ordered Ge<sub>2.5</sub>Si<sub>4.5</sub>C [Cm, No. 8], Ga at the Si position (site 6 of 9), 1 in every 27 substituted by LAK -> calculated energy gap between occupied and unoccupied states 0.000 eV